Calculated properties

Within r²SCAN+U, Ba4CoNbO8 in Cmmm is found to have a hole mass (along a) of 3.1 m_e, a hole mass (along c) of 4.4 m_e and a hole mass (along b) of 6.5 m_e.
Within r²SCAN, CaYAuS3 in Cmcm is found to have a hole mass (along c) of 0.51 m_e, a hole mass (along a) of 1.2 m_e and a hole mass (along b) of 2.6 m_e.
Within r²SCAN, Sr4PtZr3O12 in P-1 is found to have a hole mass (at 11° from [110]) of 1.6 m_e and a hole mass (at 11° from [1−10]) of 1.6 m_e.
barium ferrate(VI) in Pnma, #62 was studied in r²SCAN+U, where its hole mass (along c) equals 3.3 m_e and its hole mass (along b) equals 4.4 m_e.
lithium thallium zinc bromide (LiTlZnBr₄) in P2₁/m, #11 was studied in r²SCAN+rVV10, where its hole mass (along b) equals 1.2 m_e, its hole mass (at 19° from [10−1]) equals 2.2 m_e and its hole mass (along [101]) equals 4.4 m_e.
Within r²SCAN+rVV10, PdSnS4 in P2/m is found to have a hole mass (at 8° from c) of 0.49 m_e, a hole mass (along b) of 2.3 m_e and a hole mass (at 8° from the normal to the bc plane) of 4.1 m_e.
Within r²SCAN+rVV10, Sb₂SeS₂ in R3̄m, #166 is found to have a hole mass (in the ab plane) of 0.60 m_e and a hole mass (along c) of 0.51 m_e.
Na2LiAgCl4 in Imma was studied in r²SCAN, where its hole mass (along a) equals 2.3 m_e, its hole mass (along b) equals 3.7 m_e and its hole mass (along c) equals 4.8 m_e.
Within r²SCAN, NdNaP₂S₆ in P1̄, #2 is found to have a hole mass (at 2° from [11−1]) of 1.1 m_e, a hole mass (at 15° from [101]) of 2.9 m_e and a hole mass (at 15° from [1−10]) of 10 m_e.
Within r²SCAN+rVV10, NaAs₄O₆At in P6/mmm, #191 is found to have a hole mass (in the ab plane) of 0.63 m_e and a hole mass (along c) of 2.3 m_e.
Within r²SCAN, thallium copper zirconium sulfide (Tl₂Cu₂Zr₃S₈) in C2/m, #12 is found to have a hole mass (along b) of 0.35 m_e and a hole mass (at 6° from the normal to the ab plane) of 0.92 m_e.
barium aluminum molybdenum oxide (Ba₃Al₂MoO₈) in P3̄m1, #164 was studied in r²SCAN+U, where its hole mass (in the ab plane) equals 3.6 m_e.